amorphous SiO2 with 4.1 OH per nm², carrying the product of Ru(chd)(CO)3 → Ru(chd)(CO)2* + CO, reaction Ru(chd)(CO)2* + H2 → RuH(CO)2(chd·H)*, cell footprint 1.45 nm², gas pressure set to 10 Pa; transition-state theory on optB88-vdW//r²SCAN+rVV10 (remark: not checked against measurements; one patch of a glass that a learned potential made; the precursor's own reaction is doubtful; the product can fall back, so it assumes a further step that takes 1 s; the slab has a lower form; with estimated vibrations); log₁₀ of the net reaction rate per surface site (s⁻¹) at 150 °C, side reactions ignored: -14.3; log₁₀ of the net reaction rate per surface site (s⁻¹) at 250 °C, side reactions ignored: -11.6; log₁₀ of the net reaction rate per surface site (s⁻¹) at 350 °C, side reactions ignored: -11.5; log₁₀ of the net reaction rate per surface site (s⁻¹) at 450 °C, side reactions ignored: -11.6
amorphous Si3N4 with 4.3 NH2 and 4.3 NH per 100 Å² of surface, reaction N-H* + Hf(NO3)4 → N-Hf(NO3)3* + HNO3, cell footprint 1.16 nm², gas pressure set to 10 Pa; transition-state theory on r²SCAN+rVV10 (remark: this method missed its lab check on sticking probabilities; crowded by its periodic images; its edge-sharing tetrahedra may be unusually reactive; one patch of a glass that a learned potential made; the slab has a lower form); log₁₀ of the net reaction rate per surface site (s⁻¹) at 150 °C, side reactions ignored: -0.8; log₁₀ of the net reaction rate per surface site (s⁻¹) at 250 °C, side reactions ignored: 2.0; log₁₀ of the net reaction rate per surface site (s⁻¹) at 350 °C, side reactions ignored: 2.3; log₁₀ of the net reaction rate per surface site (s⁻¹) at 450 °C, side reactions ignored: 1.5
a-HfO2 slab with 6.7 surface OH per nm², reaction O-H* + HfCp2Cl2 → O-Hf(C5H5)2Cl* + HCl (HfCp2Cl2 = dichlorobis(cyclopentadienyl)hafnium) at a full inhibitor layer of (dimethylamino)trimethylsilane (bound by SiMe3(NMe2) + H* → SiC3H9* + C2H7N; 2.5 per nm²), cell footprint 1.19 nm², gas pressure set to 10 Pa; transition-state theory on HSE06-D3(BJ)//r²SCAN+rVV10 (remark: not checked against measurements; one patch of a glass that a learned potential made; with estimated vibrations); log₁₀ of the net reaction rate per surface site (s⁻¹) at 150 °C, side reactions ignored: -18.3; log₁₀ of the net reaction rate per surface site (s⁻¹) at 250 °C, side reactions ignored: -14.5; log₁₀ of the net reaction rate per surface site (s⁻¹) at 350 °C, side reactions ignored: -12.0
a-Al2O3 slab with 7.2 surface OH per nm², reaction O-H* + MoO2Cl2 → O-MoO2Cl* + HCl at a full inhibitor layer of isopropanol (bound by iPrOH + OH* → C3H7O* + H2O; 3.6 per nm²), cell footprint 1.11 nm², gas pressure set to 10 Pa; transition-state theory on r²SCAN+rVV10 (remark: not checked against measurements; one patch of a glass that a learned potential made; the slab has a lower form; with estimated vibrations); log₁₀ of the net reaction rate per surface site (s⁻¹) at 250 °C, side reactions ignored: -0.9; log₁₀ of the net reaction rate per surface site (s⁻¹) at 400 °C, side reactions ignored: -1.0; log₁₀ of the net reaction rate per surface site (s⁻¹) at 550 °C, side reactions ignored: -1.1
W(110) (clean surface), reaction [C2H6N]* + HfCl4 → Cl* + [C2H6N]HfCl3 at a full inhibitor layer of tris(dimethylamino)(methyl)silane (bound by SiMe(NMe2)3 → SiC5H15N2* + C2H6N*; 1.3 per nm²), cell footprint 1.48 nm², gas pressure set to 10 Pa; transition-state theory on r²SCAN+rVV10 (remark: not checked against measurements; an unconfirmed saddle; with estimated vibrations); log₁₀ of the net reaction rate per surface site (s⁻¹) at 150 °C, side reactions ignored: -15.4; log₁₀ of the net reaction rate per surface site (s⁻¹) at 250 °C, side reactions ignored: -12.7; log₁₀ of the net reaction rate per surface site (s⁻¹) at 350 °C, side reactions ignored: -10.8
Ru(0001) (clean surface), reaction Ru(PhEt)(Et-chd) → Ru(PhEt)* + Et-chd* (Ru(PhEt)(Et-chd) = (1-ethyl-1,4-cyclohexadiene)(ethylbenzene)ruthenium) at a full inhibitor layer of 3-hexyne (bound by hexyne → C6H9* + ½ H2; 3.2 per nm²), less one molecule per cell,, cell footprint 1.57 nm², gas pressure set to 10 Pa; transition-state theory on r²SCAN+rVV10 (remark: not checked against measurements; from a constrained structure, not a true saddle; the final products' energy is unknown; with estimated vibrations); log₁₀ of the net reaction rate per surface site (s⁻¹) at 150 °C, side reactions ignored: -46.2; log₁₀ of the net reaction rate per surface site (s⁻¹) at 250 °C, side reactions ignored: -37.4; log₁₀ of the net reaction rate per surface site (s⁻¹) at 350 °C, side reactions ignored: -31.4
bare Mo(110), reaction Mo-[C3H7Si]* + MoO2Cl2 → Mo-MoOCl2(O[C3H7Si])* at a full inhibitor layer of trichloro(propyl)silane (bound by Si(nPr)Cl3 → SiC3H7* + 3 Cl*; 2.0 per nm²), 1.54 nm² cell, gas at 10 Pa; transition-state theory on r²SCAN+rVV10 (remark: not checked against measurements; from a constrained structure, not a true saddle; the product can fall back, so it assumes a further step that takes 1 s; the top may be a constrained point on the way into the layer; with estimated vibrations); log₁₀ of the net reaction rate per surface site (s⁻¹) at 250 °C, side reactions ignored: 0.5; log₁₀ of the net reaction rate per surface site (s⁻¹) at 400 °C, side reactions ignored: -2.8; log₁₀ of the net reaction rate per surface site (s⁻¹) at 550 °C, side reactions ignored: -4.9
Cu(111) (clean surface), reaction HfCp(NMe2)3 → Hf(C5H5)(NMe2)2* + NMe2* (HfCp(NMe2)3 = (cyclopentadienyl)tris(dimethylamido)hafnium) at a full inhibitor layer of 1-hexyne (bound by BuCCH → C6H9* + ½ H2; 6.1 per nm²), cell footprint 1.48 nm², gas pressure set to 10 Pa; transition-state theory on rev-vdW-DF2//r²SCAN+rVV10 (remark: not checked against measurements; a surface atom is drawn up, over an unknown barrier; from a constrained structure, not a true saddle; its electronic state is in doubt; the final products' energy is unknown; with estimated vibrations); log₁₀ of the net reaction rate per surface site (s⁻¹) at 150 °C, side reactions ignored: -50.9; log₁₀ of the net reaction rate per surface site (s⁻¹) at 250 °C, side reactions ignored: -42.2; log₁₀ of the net reaction rate per surface site (s⁻¹) at 350 °C, side reactions ignored: -36.3
clean TiN(100) surface, reaction WF6 → WF5* + F* at a full inhibitor layer of bis(dimethylamino)dimethylsilane (bound by SiMe2(NMe2)2 → SiC4H12N* + C2H6N*; 1.1 per nm²), cell footprint 1.78 nm², gas pressure set to 10 Pa; transition-state theory on rev-vdW-DF2//r²SCAN+rVV10 (remark: not checked against measurements; with estimated vibrations); log₁₀ of the net reaction rate per surface site (s⁻¹) at 250 °C, side reactions ignored: 4.1; log₁₀ of the net reaction rate per surface site (s⁻¹) at 400 °C, side reactions ignored: 4.1; log₁₀ of the net reaction rate per surface site (s⁻¹) at 550 °C, side reactions ignored: 4.0